Computed values

Q: What does HSE06 hybrid DFT give for Y in an interstitial position (Y_i) in Si (charge +2, spin 1/2, about C3v symmetry, nucleus: Si with 4 Si at 2.35 to 2.36 Å, 6.11 Å from the atom with the most spin, mean of 6 alike) (remark: the isotropic part lacks core polarization)?
A: The ²⁹Si principal hyperfine coupling constant (smallest in magnitude) is -8.23 MHz, the middle principal silicon-29 HFC value by magnitude is -8.60 MHz and the ²⁹Si A-tensor eigenvalue of greatest magnitude is -9.76 MHz.